vdW-DF gives In5AlP6 (Pm) (remark: doubtful: it includes the strain energy of another functional's geometry) a formation energy of -0.29 eV per atom.

PBEsol predicts that Mn₂Fe₃Pt₂Ni₃ (P4/mmm) (remark: doubtful) has a formation energy of -0.06 eV per atom.

HSE06 predicts that La3Pd2O7 (I4/mmm) (remark: doubtful: it includes the strain energy of another functional's geometry) has a formation energy of -2.14 eV per atom.

vdW-DF-C09 predicts that InSbTe3 (Cmm2) (remark: doubtful: it includes the strain energy of another functional's geometry) has a formation energy of -0.17 eV per atom.

LDA gives C₁₂H₁₂N₂S₂ (P-1) (remark: doubtful: it includes the strain energy of another functional's geometry) a formation energy of -0.10 eV per atom.

r²SCAN-L gives Cu₃AsS₃Se (Ama2) (remark: doubtful: it includes the strain energy of another functional's geometry) a formation energy of -0.24 eV per atom.

MACE-MPA-0 (machine-learned potential) gives Si₁₃C (Imm2) a formation energy of 0.11 eV per atom.

PET-OMat-S+D3(BJ) (machine-learned potential) predicts that C₂₀H₁₃Br₂Sb (P-1) (remark: doubtful: it relaxed to a cell whose proportions differ from the given one's by over 8%) has a formation energy of 0.05 eV per atom.